Calculated properties

rev-vdW-DF2 gives Ta(HN(CH3)2)(N(CH3)2)4N adsorbed on N-terminated ε-TaN(10-11) (remark: some starts fell apart, so it may be short-lived) a shortest bond from adsorbate Ta to surface Ta of 3.38 Å, a shortest bond from adsorbate C to surface Ta of 2.79 Å, a shortest bond from adsorbate N to surface Ta of 2.05 Å, a longest Ta-N bond length within the adsorbate of 2.62 Å and a longest C-N bond length within the adsorbate of 1.48 Å.